Simulation summary

hydrogenated amorphous silicon carbon nitride (SiCN:H) with 39 at.% H (model composition Si36N22C28H54), reaction Si-CH3 + H2 → Si-H + CH4 of one molecule with one Si-CH3 bond, 3 typical bonds, averaged
functional: r2SCAN+rVV10
remark: this method missed its lab check on reaction energies; the glass is a bond-switching model
reaction energy (relative to the gas-phase molecule and pristine glass, by-product in the gas phase, negative if exothermic): -0.21 eV